LaAu2ZnPb (P4/nmm) by r2SCAN -> volume 23.7 Å³ per atom
Ga3B3As4Bi2 (P3m1), +1.5% uniaxial strain along [11-20] by r2SCAN -> lattice constant a 3.871 Å, lattice constant c 19.04 Å, density 6.386 g/cm³, mean distance to the nearest neighbour 2.272 Å, shortest distance from Ga to its first shell of neighbours 2.404 Å, mean transverse strain -0.312 %
rhombohedral NiCuH$_6$ (nickel copper hydride) (#148) by PBEsol -> density of states within about 0.2 eV of the Fermi level 0.138 states/eV per atom
tetragonal W$_3$Si$_2$ (tungsten silicide) (#127), -1% (001) biaxial strain by r2SCAN+SOC -> volume 14.2 Å³ per atom
Sc2GeSe (Fmmm) by SevenNet-l3i5 (machine-learned potential) -> energy relative to the Pmmn order -7.724 meV/atom
triclinic Sn$_2$Pt$_2$S$_6$TeSe (#1) by HSE06+D3(BJ) -> calculated band gap 0.89 eV
InAsSSe2 (P3m1) by MN15-L -> mean electron mass 0.22 electron masses
rhombohedral NaIBr$_2$ (#166) by PBEsol (remark: without LO-TO splitting) -> top optical phonon 169 cm⁻¹
orthorhombic Si$_2$CN$_4$ (#41) by r2SCAN+rVV10 (remark: doubtful: the result may have an error that comes from the set-up or the analysis) -> mean electron mass 1.07 electron masses
monoclinic SrGe$_2$I$_6$ (#12), -1% (001) biaxial strain by r2SCAN (remark: doubtful) -> hole mass (harmonic mean over directions) 1.049 m_e
tetragonal Ta-Nb-Mn-Ni compound TaNbMn$_2$Ni$_4$ (#123), uniaxial strain ∥ [001]: -0.5% by PBEsol+DMFT -> calculated band gap 0.00 eV
tetragonal PtPd$_3$Ge$_2$Si$_2$ (#99) by PBEsol -> energy of formation -0.54 eV per atom